First-principles data

compound & case & theory & remark & result \\
\hline
clean (100)-oriented TiN surface & reaction HfCl4 → HfCl3* + Cl* at a full inhibitor layer of butylphosphonic acid (bound by BuPO3H2 → PC4H10O3* + ½ H2; 5.6 per nm²), simulation cell cross-section 1.78 nm² & rev-vdW-DF2//r2SCAN+rVV10 & not checked against measurements; from a constrained structure, not a true saddle; its electronic state is in doubt & activation barrier (from the adsorbed state) 7.84 eV \\
F/NH-terminated β-Si₃N₄(0001) (6.0 F/nm², 6.0 NH/nm²) after adsorption of 5.3 HF/nm² & removal of one surface atom as SiF4(g), 1.50 nm^2 surface supercell & r2SCAN+rVV10 & not checked against measurements; a rebuilt layer, which a real surface needn't reach; an upper bound & removal energy (at the easiest site found, with any ligands taken from the surface) 3.42 eV \\
the reaction Ru(CO)2* → Ru(CO)* + CO* on Ru(0001) & - & rev-vdW-DF2 & - & Ru-O distance in the transition state (breaking bond) 3.27 Å; magnitude of the transition state's imaginary frequency (rigid slab) 42 cm-1; net Bader charge on the adsorbate in the transition state -0.60 e; zero-point correction to the forward barrier -0.01 eV \\
reaction MoO2Cl2(g) + 1/2 chd(g) → Mo(s) + 1/3 C6H6(g) + CO2(g) + 2 HCl(g) & chd: 1,3-cyclohexadiene & rev-vdW-DF2 & this method missed its lab check, putting depositions too far uphill & electronic reaction energy 1.33 eV; reaction free energy with each gas at 1 bar (200 °C) 0.09 eV; reaction free energy with each gas at 1 bar (300 °C) -0.13 eV; reaction free energy with each gas at 1 bar (400 °C) -0.36 eV \\
V_O–F complex near the a-Al₂O₃/a-InGaZnO₄ interface & depth in a-Al₂O₃ = 2.0 Å, relative to interface 2 & r²SCAN & one site in one model; shallow levels aren't counted & stable charge across the gap of amorphous InGaZnO4 1 e \\
one N atom replacing one O atom in amorphous In-Ga oxide (In:Ga atomic ratio 1:5) & in place of an O atom that had three Ga nearest neighbors at 1.84, 1.84 and 1.92 Å & HISS & a learned potential made the glass; not checked against measurements, and a related check on crystals missed; a single hole may be bound too weakly; one site in one model; includes a lasting rearrangement of the glass & transition level below conduction band (+1/0) 1.56 eV; transition level above valence band (+1/0) 2.70 eV \\
doubly H-occupied O vacancy in amorphous indium zinc oxide (In/Zn = 1/5) & averaged over sites & HSE06 (relaxed in HSE06) & a learned potential made the glass; not checked against measurements; a larger cell would probably lower r2SCAN's barrier at most sites & lowest single-hop barrier (charge 0, from two H on metals to one H on metal and a hydroxyl) 1.19 eV \\
bare W(110) & reaction HfCp(NMe2)3 → Hf(C5H5)(NMe2)2* + NMe2* (HfCp(NMe2)3 = (cyclopentadienyl)tris(dimethylamido)hafnium) at a full inhibitor layer of acetic acid (bound by AcOH → C2H3O2* + ½ H2; 7.4 per nm²), 1.48 nm² cell & optB88-vdW//r2SCAN+rVV10 & not checked against measurements; from a constrained structure, not a true saddle; the inhibitors move aside, over an unknown barrier & transition-state energy (relative to the separated reactants) 7.23 eV; activation barrier (from the adsorbed state) 8.02 eV; shift of the transition-state energy by the inhibitor (inhibited less uninhibited surface, each at its best site) 9.46 eV \\
aqueous cleavage of the Sn-O bond of Sn(OH)3-OGa(OH)2(H2O) (a cluster model of an oxide of In, Ga, Zn or Sn, such as IGZO or ITO) by HCl & reactants plus 3 explicit H2O, preformed etchant complex conc. 1 M, incoming group attaches to the metal first & ωB97M-V/SMD//B3LYP-D4 & this method missed its lab check; the metal has fewer neighbors than in many solids, so may react far more easily than its film; the metal may hold too few waters; ωB97M-V's barriers on metals are below measured ones; forms with a further bridge, which can be much lower, were left out & gas-phase electronic part of the Gibbs energy barrier at 25 °C 56.7 kJ/mol; continuum solvation part of the Gibbs energy barrier at 25 °C -3.7 kJ/mol; zero-point part of the Gibbs energy barrier at 25 °C -2.5 kJ/mol; thermal enthalpy part of the Gibbs energy barrier at 25 °C -1.9 kJ/mol; entropic (-TΔS) part of the Gibbs energy barrier at 25 °C 3.3 kJ/mol \\
w-AlN & Si interstitial & r²SCAN & this charge state isn't settled & Bader charge of the Si atom (defect charge 0) -0.06 e \\
aqueous half-reaction [MoO3(OH)]⁻ + H2O + H⁺ + e⁻ ⇌ [MoO(OH)4]⁻ & - & LC-ωPBE-D3(BJ)/SMD//B3LYP-D4 with no outer waters & the same calculation in ωB97M-V/SMD missed its lab check; the method's mean absolute error on like measurements is 0.44 V & standard reduction potential vs SHE 0.00 V \\
zincblende Al₀.₆₇Sc₀.₃₃N with 2.08% Y cation substitution & fully relaxed Al₃₁Sc₁₆YN₄₈ supercell, one special quasi-random structure & r2SCAN+rVV10 & - & effective coordination number of N 3.8; mean bond length of N 1.956 Å \\
the reaction Mo(H2O)(NH2)* → Mo(NH2)* + H2O* on Mo/N-terminated β-Mo2N(001) & - & r2SCAN+rVV10//rev-vdW-DF2 & this method puts whole depositions too far uphill & reaction energy (each species adsorbed separately) 0.14 eV \\
180° domain wall of (010) orientation in HfO₂ in its polar orthorhombic Pca2_1 structure & -1% biaxial strain across the polar axis, wall with polar layers in register and the tetragonal pattern reversed (locally Pbca) & LDA on r2SCAN+rVV10 geometries & not checked against measurements & wall energy -56.5 mJ/m²; barrier for the whole wall to move one step (with oxygen crossing the cation plane) 238.1 mJ/m² \\
gas-phase reaction Al(CH3CH(CH3)O)(CH3)2 + cyclo[OSiH2OSiH2OSiH2OSiH2] → Al(OSiH2OSiH2OSiH2OSiH2CH3)(CH3CH(CH3)O)(CH3) & second reactant: a molecular model of a siloxane ring of four Si; surface modeled: silica & ωB97X-D3(BJ) & - & Al-C distance (reacting bond in the first reactant) 1.95 Å; Al-C Mayer bond order (reacting bond in the first reactant) 1.08; Hirshfeld charge on the Al in the first reactant 0.61 e; Si-O distance (reacting bond in the second reactant) 1.63 Å; Si-O Mayer bond order (reacting bond in the second reactant) 1.12; Hirshfeld charge on the Si at the reaction site in the second reactant 0.5 e \\
H/Si₀.₅Ge₀.₅(100)-(2×1) (two H per dimer, one on each atom) & reaction Si-H* + AsH3 → Si-AsH2* + H2, in-plane cell area 1.22 nm², pressure of the gas 10 Pa & transition-state theory on r2SCAN+rVV10 & this method missed its lab check on sticking probabilities; one random arrangement of the alloy; with estimated vibrations & log10 of the net rate per site in s⁻¹, ignoring competing reactions (150 °C) -19.9; log10 of the net rate per site in s⁻¹, ignoring competing reactions (250 °C) -15.7; log10 of the net rate per site in s⁻¹, ignoring competing reactions (350 °C) -12.9; log10 of the net rate per site in s⁻¹, ignoring competing reactions (450 °C) -10.9 \\